Task: estimate the rev-vdW-DF2//r2SCAN+rVV10 result for the reaction Ru(dmbd)(CO)2* + H2 → RuH(CO)2(dmbd·H)* (and then RuC8H12O2 leaves to the gas) on OH-terminated amorphous TiO₂ (4.1 groups/nm²) bearing Ru(dmbd)(CO)₂* formed from Ru(dmbd)(CO)₃ by CO elimination (1.46 nm² periodic slab model) (remark: not checked against measurements; one patch of a glass that a learned potential made).
Answer: reaction energy to the adsorbed products, relative to the separated reactants -0.40 eV, overall energy change of reaction from isolated reactants to isolated products 0.35 eV and desorption energy of the gaseous by-product 0.75 eV